First-principles data

Task: estimate the HSE06 hybrid DFT result for the (10-11) surface of Ba3ZnO4 [R-3c] (ending in half a plane of O over Ba, from the bulk band edges).
Answer: electron affinity 1.17 eV

Q: What does DD-RSH-CAM give for C on Sb's site in Hf2Pd2AlSb [I-42d]?
A: The transition level above valence band (0/-1) is 0.05 eV and the transition level below conduction band (0/-1) is 0.46 eV.

Q: What does r2SCAN with HSE06 band edges give for Ho on La's site in LaInS3 [Pnma] (remark: 4f levels left out)?
A: The transition level above valence band (+2/0) is 0.64 eV and the transition level below conduction band (+2/0) is 1.16 eV.

Q: What does r2SCAN+rVV10 with HSE06 band edges give for Te on the Sb site (Te_Sb) in Ca2Sb [I4/mmm, No. 139] (growth conditions most conducive to defect formation) (remark: further charges may be stable)?
A: The formation energy with Fermi level in mid gap is 0.11 eV.

Task: estimate the HSE06 hybrid DFT result for a Ca monovacancy (V_Ca) in calcium fluoride (CaF2) [Fm-3m, No. 225] (remark: the host may rearrange around v_Ca(+1); a lower state of v_Ca(+1) may be missing; the host may rearrange around v_Ca(0)).
Answer: transition level above valence band (+1/0) 1.12 eV and transition level below conduction band (+1/0) 8.33 eV

Task: estimate the r2SCAN meta-GGA result for a (100) slab of NbCaF6 [C2/m, No. 12] (top layer F, then CaNbF4, from the bulk band edges).
Answer: electron affinity 3.91 eV

Task: estimate the HSE06 hybrid DFT result for the (0001) surface of KScMo2O8 [P-3m1] (ending in half a plane of KO2 over Mo, from the bulk band edges).
Answer: ionization potential 7.77 eV

Q: What does HSE06 hybrid DFT give for the (0001) surface of MoSeS [P-3m1] (ending in S over Mo, from the bulk band edges)?
A: The electron affinity is 4.48 eV.

Q: What does HSE06 hybrid DFT give for a (100) slab of Au3Y3Sb4 [I-43d, No. 220] (top layer 2 Sb, then Y2Au2, from the bulk band edges)?
A: The ionization potential is 4.81 eV.

Q: What does r2SCAN+rVV10 with HSE06 band edges give for a Te monovacancy (V_Te) in ordered MgTe0.5Se0.5 [P3m1, No. 156] (remark: further charges may be stable)?
A: The unpaired electrons (charge +2) is 0.00, the unpaired electrons (charge +1) is 1 and the unpaired electrons (charge 0) is 0.00.

Q: What does r2SCAN meta-GGA give for the (111) surface of CsCl-type CoSi [Pm-3m] (ending in half a plane of Si over Co)?
A: The surface energy is 1.52 J/m².

Q: What does HSE06 hybrid DFT give for the (001) surface of Cu2In2SeS3 [C2] (ending in Cu over S, from the bulk band edges)?
A: The electron affinity is 4.76 eV.

Q: What does r2SCAN+rVV10 with HSE06 band edges give for a Bi monovacancy (V_Bi) in InBi3S6 [R3m, No. 160] (Wyckoff position 3a (0, 0, 0))?
A: The transition level above valence band (+3/-3) is 0.72 eV and the transition level below conduction band (+3/-3) is 0.73 eV.

Q: What does r2SCAN meta-GGA give for a (101) slab of AuZrHf [I4mm, No. 107] (top layer Zr, then Hf)?
A: The work function is 3.55 eV.

Q: What does r2SCAN meta-GGA give for a (100) slab of TiAl3N4 [Pm-3m, No. 221] (top layer Al2N2, then AlTiN2)?
A: The work function is 2.34 eV.

Task: estimate the r2SCAN+U result for a (100) slab of manganese(III) hydrogen pyrophosphate (MnHP2O7) [P2_1/c, No. 14] (top layer Mn, then a half layer of O, a half layer of O and PO).
Answer: surface energy 0.52 J/m²